DFT results

At the r²SCAN+rVV10 level, Se2S in P2/c, No. 13 shows a modulus of rigidity (G) of 9 GPa and an elastic modulus of 24 GPa.
At the r2SCAN level, AlInY in P63/mmc, No. 194 shows a net spin moment of 0.00 μB/atom.
According to r2SCAN, the (101) surface of MnRuSn in Pnma has a vacuum work function of 4.28 eV.
According to r2SCAN, In2Nb11HfSb2 in Fmm2, No. 42 has an Allen-Dynes logarithmic average frequency ω_ln calculated with the r2SCAN functional of 12.8 meV, a r2SCAN London penetration depth λ_L in the clean limit of 132 nm, a r2SCAN superconducting coherence length in the clean limit of 3 nm, a superconducting gap variation over the Fermi surface (r2SCAN) of 26 % and a r2SCAN product λ⟨ω²⟩ of EPC constant and mean square phonon frequency of 447 meV².
At the r²SCAN+rVV10 level, BiTeCl in P63mc shows an atomic volume of 33.0 A^3/atom.
At the r2SCAN level, the Au3Ag3Ge10P12(11-20) surface in R3m, No. 160 shows a surface energy γ of 0.91 J/m2.
At the r2SCAN level, the (101) surface of KBa2V4Si2N11 in P4bm (remark: may be polar) shows a surface energy γ of 1.51 J/m2.
According to PBEsol, BaGa3AlThN6 in P1 has a theoretical density of 6.86 g/cm^3.